DFT results

When the F-N pair (F off-centre on a vacant Ru site and interstitial N) in Ru (P63/mmc) (96-site supercell, 2.47 Å apart, sharing no host neighbours, F beside 3 Ru, N beside 5 Ru) is calculated with r²SCAN, the d_min(N-Ru) is 1.98 Å.